How well do first-principles methods describe AgMnF3 (Pm-3m)?

### Lattice constant a
| source | value | notes |
|---|---|---|
| r2SCAN meta-GGA | 4.095 Å | calculated |
| expt. | 4.03 Å | cubic perovskite |